First-principles data

crystal, case, method, remark, result
a-InZnO (In:Zn = 2:1), "In atom (bonded to 5 O; to 6 O without the defect; 2.36 Å from the defect) at an O vacancy holding one H (charge +1; as H on metal; the missing O was bonded to 4 In; nearest metals In at 1.9 Å, In at 2.4 Å, In at 2.4 Å, In at 2.8 Å and Zn at 3.5 Å)", HSE06 on r2SCAN geometries, "such values missed their lab check, which had only other elements; a learned potential made the glass", C_Q(¹¹⁵In) -106 MHz
a-InGaO (In:Ga = 1:2), "In atom (bonded to 5 O; 3.49 Å from the defect) at interstitial H (charge -1; as H on metal; nearest metals Ga at 1.7 Å, In at 2.1 Å, Ga at 2.5 Å, Ga at 3.1 Å and Ga at 3.4 Å)", HSE06 on r2SCAN geometries, "such values missed their lab check, which had only other elements; a learned potential made the glass; usually not the lowest form at this charge", C_Q(¹¹⁵In) -303 MHz
amorphous In-Ga oxide (In:Ga = 2:1), "In atom (with a share of the trapped electrons; neighbours O at 2.24, 2.24, 2.27, 2.35 and 2.36 Å; nearest metal In at 2.97 Å; 2.15 Å from the defect) at an O vacancy (charge 0; the missing O was bonded to 4 In; nearest metals In at 1.6 Å, In at 2.2 Å, In at 2.2 Å, In at 2.6 Å and In at 3.6 Å)", r²SCAN, "such values missed their lab check, which had only other elements; a learned potential made the glass; the sign means little, as η is near 1", C_Q(¹¹⁵In) 25 MHz; ηQ 0.98